Computed values

| Crystal | Space group | Method | Remark | Formation energy [eV/atom] |
|---|---|---|---|---|
| Ba4GeS5 | I4, No. 79 | MS1 | doubtful: the cell isn't fully relaxed | -1.84 |
| In2Al2P3As | P-4m2 | PET-OMAD-S (machine-learned potential) | - | -0.36 |